crystal	case	functional	remark	result
amorphous Ta50Si20N30 with one Ta atom replaced by Ag	sample mean, one value per site	PBEsol on r2SCAN geometries	not checked against measurements; a learned potential made the glass; some hops differ from the host atom's; sites were chosen for an easy hop of the host's atom	binding energy to a neighboring Ta vacancy (positive = attractive) 0.46 eV
amorphous Ta2N with one Ta atom replaced by Au	sample mean, one value per site	PBEsol on r2SCAN geometries	not checked against measurements; a learned potential made the glass; some hops differ from the host atom's; only 1 site gave a value; sites were chosen for an easy hop of the host's atom	binding energy to a neighboring Ta vacancy (positive = attractive) 0.50 eV; activation energy offset from tantalum self-diffusion by vacancy hopping (migration energy difference minus vacancy binding energy) -0.78 eV